crystal & space group & functional & bulk modulus [GPa] \\
\hline
Sr3NiO4 & R-3c & PBEsol & 93 \\
Sn$_{2}$Hg$_{4}$Se$_{5}$Te & #156 & PBEsol & 37 \\
CaBeSi$_{2}$As$_{4}$ & #82 & PBEsol & 62 \\
RhIn$_{2}$ & #123 & SevenNet-0 (machine-learned potential) & 90 \\
BaSrY$_{4}$O$_{8}$ & #216 & PBEsol & 114 \\
CoPtBr$_{6}$ & #148 & PBEsol & 36 \\
Mg2BeHgTe4 & P-42m, No. 111 & PBEsol & 42 \\
TiV$_{2}$MoO$_{6}$ & #146 & PBEsol & 222 \\
Sr$_{2}$NiCu & #160 & r2SCAN & 26 \\
Ag2Pd2AuSn & P1 & PET-OMat-S (machine-learned potential) & 113 \\
Pb7Sn3 & C2/m & r2SCAN & 46 \\
MgAsPN$_{4}$ & #9 & PBEsol & 95 \\